DFT results

With HSE06 ΔSCF on r2SCAN+rVV10 geometries, we obtain for a surface Zr atom (bonded to 6 O, and to F of the adsorbate; 1.6 Å below the adsorbate-free surface's top heavy atom; one of 3 alike) beside reacted NF3 (split into NO (with O from the slab, with no bond to the surface) and 3 × F (on Zr)) on bare monoclinic-phase ZrO2 (-111) substrate (coverage 0.75 per nm²) (remark: its lab check passed, but had no case like this; other products may be lower; less sure for a transition metal in a compound) a Zr 3d5/2 CLS relative to the substrate component of 0.24 eV.